Calculated properties

Within ωB97M-V/C-PCM//B3LYP-D4, the aqueous cleavage of the Al-N bond of Al(OH)2(H2O)-NHAl(OH)2(H2O) (a cluster model of AlN) by NH2OH (by its O) (3 additional explicit H₂O, etchant at 1 mol L⁻¹, path starting with binding of the new group at the metal center) (remark: this method missed its lab check; includes the metal's uptake of water; the metal may hold too few waters; forms with a further bridge, which can be much lower, were left out) is found to have a ΔG‡(TS1) vs. separated reactants (Al–O formation, 25 °C) of 15.1 kJ mol⁻¹ and a product-complex free energy at 25 °C, referenced to the free reactants of -70.3 kJ mol⁻¹.

Within PBE0-D3(BJ)/SMD//B3LYP-D4, the aqueous cleavage of the Si-O bond of Si(OH)3-OC2H5 (a cluster model of deposited SiO2) by water (helped by H3PO4) (extra explicit waters: 3, etchant: 1 M, mechanism: associative) (remark: this method missed its lab check; in ωB97M-V/SMD it lies below a neighboring minimum, so is no barrier from that side) is found to have a relative Gibbs energy of TS1 (Si-O bond forming and H transfer, 25 °C, separated reactants taken as zero) of 59.7 kJ mol⁻¹ and a Gibbs energy ΔG of the Si–O bond-breaking transition state TS3 at 25 °C referenced to infinitely separated reactants of 65.7 kJ mol⁻¹.

H3PO4-assisted water cleavage of the B–N bond, BN cluster model B(NH2)(OH)-NHB(NH2)2, aqueous (extra explicit waters: 3, etchant: 1 M, mechanism: associative) was studied in PBE0-D3(BJ)/SMD//B3LYP-D4 (remark: this method missed its lab check; no saddle was found, so a constrained structure stands in for it), where its ΔG‡(TS1) vs. separated reactants (B–O formation, 25 °C) equals 27.1 kJ mol⁻¹.

the aqueous oxidation of the Ge-H bond of Ge(GeH3)F2-H (a cluster model of germanium) by peracetic acid (3 further explicit waters, etchant at 1 mol/L, multistep oxidation) was studied in r²SCAN-D4/SMD//B3LYP-D4 (remark: this method missed its lab check; in ωB97M-V/SMD it lies below a neighboring minimum, so is no barrier from that side), where its relative Gibbs energy of TS1 (Ge-O bond forming and H transfer, 25 °C, separated reactants taken as zero) equals 23.2 kJ mol⁻¹.

Within ωB97M-V/C-PCM//B3LYP-D4, the aqueous-phase oxidation of Si(OH)2-Si at its Si-Si bond (edge site, H-passivated Si10 cluster, (100) model) by H2O2 with HF (multi-step oxidation pathway, 3 extra explicit waters, 1 mol L⁻¹ pre-associated etchant) (remark: this method missed its lab check; in ωB97M-V/SMD it lies below a neighboring minimum, so is no barrier from that side) is found to have a relative Gibbs energy of TS1 (Si-O bond forming and H transfer, 25 °C, separated reactants taken as zero) of 63.8 kJ mol⁻¹.

Si–O bond breaking by H2O in the presence of assisting H3PO4 in aqueous solution for Si(CH2CH2CF3)(OH)2–OSiH3, a cluster model of a low-k film or silane monolayer (extra explicit waters: 3, etchant: 1 M, mechanism: associative) was studied in r²SCAN-D4/SMD//B3LYP-D4 (remark: this method missed its lab check; in ωB97M-V/SMD it lies below a neighboring minimum, so is no barrier from that side), where its ΔG‡(TS1) vs. separated reactants (Si–O formation, 25 °C) equals 75.7 kJ mol⁻¹ and its G_rel of the 2nd TS (H transfer, 25 °C, reference: reactants at infinite separation) equals 76.5 kJ mol⁻¹.

Within PBE0-D3(BJ)/SMD//B3LYP-D4, the water-phase oxidation of Si-Si in the silicon model cluster SiH(SiH3)F-SiH3 by H2O2 with the F⁻ anion (multi-step oxidation pathway, 3 extra explicit waters, 1 mol L⁻¹ pre-associated etchant) (remark: this method missed its lab check; no saddle was found, so a constrained structure stands in for it) is found to have a relative Gibbs energy of TS1 (Si-O bond forming and H transfer, 25 °C, separated reactants taken as zero) of 39.5 kJ mol⁻¹.

Within LC-ωPBE-D3(BJ)/SMD//B3LYP-D4, the aqueous cleavage of the Si-O bond of SiF3-OSiH3 (a cluster model of SiO2) by H2SO4 (3 further explicit waters, etchant at 1 mol/L, its parts already together, associative path) (remark: this method missed its lab check) is found to have a ΔG‡(TS1) vs. separated reactants (Si–O formation, 25 °C) of 41.6 kJ mol⁻¹ and a Gibbs free energy of the first intermediate (adduct) relative to the separated reactants at 25 °C of 37.0 kJ mol⁻¹.